{"formula": "low-cristobalite SiO2(101) (single-silanol coverage: 4.9 nm⁻²)", "case": "band of the symmetric C-H stretch of CH3 bonded to C (mixed with the symmetric C-H stretch of CH2 bonded to C and N; 2 modes per cell) at the reacting site after the step O-H* + SiMe3(NEt2) → O-SiMe2(NEt2)* + CH4, supercell cross-section 1.6 nm²", "xc": "r2SCAN+rVV10", "remark": "such values missed their lab check in r2SCAN+rVV10; the product may have lower forms", "lowest harmonic frequency in the band [cm⁻¹]": 3019, "upper end of the band's harmonic frequency range [cm⁻¹]": 3025}
{"formula": "clean Ru(0001)", "case": "band of the C-H stretch of CH3 bonded to N (the higher in wavenumber of 2 such; 2 modes per cell) at the reacting site before the step NMe2* → MeN=CH2* + H* (earlier: NMe2 is adsorbed alone), supercell cross-section 1.0 nm²", "xc": "r2SCAN+rVV10", "remark": "such values missed their lab check in r2SCAN+rVV10", "lowest harmonic frequency in the band [cm⁻¹]": 2978, "upper end of the band's harmonic frequency range [cm⁻¹]": 2983}
{"formula": "Ge(100)-(2×1) surface made up of H–Ge–Ge–SH dimers with all SH groups on one side of the row", "case": "band of the rock of CH3 bonded to Si (the highest in wavenumber of 3 such; 3 modes per cell) at the reacting site after the step S-H* + SiMe3(NMe2) → S-SiMe3* + HNMe2, supercell cross-section 1.3 nm²", "xc": "r2SCAN+rVV10", "remark": "the product may have lower forms", "lowest harmonic frequency in the band [cm⁻¹]": 847, "upper end of the band's harmonic frequency range [cm⁻¹]": 857}